orthorhombic ScZrPtGa [Amm2] by DFT-r2SCAN → mean Bader basin volume (Sc) 11.0 Å³, mean Bader basin volume (Zr) 15.6 Å³, mean Bader basin volume (Pt) 27.6 Å³, mean Bader basin volume (Ga) 22.0 Å³
rhombohedral TaV2Mo2 [R-3m] by DFT-r2SCAN → mean Bader basin volume (Ta) 16.2 Å³, mean Bader basin volume (V) 11.6 Å³, mean Bader basin volume (Mo) 18.1 Å³
rhombohedral Rb2Ta(IO3)6 [R-3] by DFT-r2SCAN → mean Bader basin volume (Rb) 25.2 Å³, mean Bader basin volume (Ta) 9.3 Å³, mean Bader basin volume (I) 17.2 Å³, mean Bader basin volume (O) 15.5 Å³
hexagonal ScPdPt [P6_3/mmc] by DFT-r2SCAN → mean Bader basin volume (Sc) 9.7 Å³, mean Bader basin volume (Pd) 18.4 Å³, mean Bader basin volume (Pt) 21.0 Å³
monoclinic V3Mo8 [C2/m] by DFT-r2SCAN → mean Bader basin volume (V) 10.8 Å³, mean Bader basin volume (Mo) 16.5 Å³
monoclinic BaGa2As2 [P2_1/c] by r2SCAN+rVV10 → mean Bader basin volume (Ba) 27.7 Å³, mean Bader basin volume (Ga) 18.1 Å³, mean Bader basin volume (As) 31.7 Å³
C16H14CdO7 [P-1] by r2SCAN+rVV10 → mean Bader basin volume (Cd) 14.3 Å³, mean Bader basin volume (H) 5.2 Å³, mean Bader basin volume (C) 9.4 Å³, mean Bader basin volume (O) 14.6 Å³
tetragonal Ti2Cd [I4/mmm] by DFT-r2SCAN → mean Bader basin volume (Ti) 15.0 Å³, mean Bader basin volume (Cd) 23.3 Å³
tetragonal Ba2MgO2Cl2 [I4/mmm] by DFT-r2SCAN → mean Bader basin volume (Ba) 23.4 Å³, mean Bader basin volume (Mg) 5.3 Å³, mean Bader basin volume (O) 15.4 Å³, mean Bader basin volume (Cl) 29.8 Å³
KLiBeH4 [P21/m] by DFT-r2SCAN → mean Bader basin volume (K) 20.3 Å³, mean Bader basin volume (Li) 3.8 Å³, mean Bader basin volume (Be) 2.1 Å³, mean Bader basin volume (H) 13.0 Å³
C20H16N4O16Pr2 [P-1] by r2SCAN+rVV10 → mean Bader basin volume (N) 14.0 Å³, mean Bader basin volume (H) 3.4 Å³, mean Bader basin volume (Pr) 16.3 Å³, mean Bader basin volume (C) 8.2 Å³, mean Bader basin volume (O) 16.0 Å³
VTeSe [C2/m] by r2SCAN+rVV10 → mean Bader basin volume (V) 10.5 Å³, mean Bader basin volume (Te) 33.0 Å³, mean Bader basin volume (Se) 27.7 Å³